Simulation summary

orthorhombic V2ZrTiN4 (space group Pmm2)
functional: PET-OMat-S (machine-learned potential)
lowest optical phonon at the zone centre (negative if imaginary): -173.7 cm⁻¹

MnFe3 (space group Pm-3m)
functional: PET-OMat-S (machine-learned potential)
lowest optical phonon at the zone centre (negative if imaginary): 185.7 cm⁻¹

Ag2GaAlO4 (space group P-6m2)
functional: MACE-MPA-0 (machine-learned potential)
lowest optical phonon at the zone centre (negative if imaginary): 28.34 cm⁻¹

trigonal Re2Se3Te (space group P-3m1)
functional: PBE+D3(BJ)
lowest optical phonon at the zone centre (negative if imaginary): 17.80 cm⁻¹

HfPdSi (space group Pnma), at 10 GPa
functional: PBE
lowest optical phonon at the zone centre (negative if imaginary): 102.9 cm⁻¹

1T-NiTe2, -1.5% (10-10) biaxial strain
functional: LDA
lowest optical phonon at the zone centre (negative if imaginary): 86.64 cm⁻¹

rhombohedral ScInGa2O6 (space group R3)
functional: MACE-MPA-0 (machine-learned potential)
lowest optical phonon at the zone centre (negative if imaginary): 132.4 cm⁻¹

cubic Sn3SiC4 (space group P-43m)
functional: PBE+D3
lowest optical phonon at the zone centre (negative if imaginary): 142.2 cm⁻¹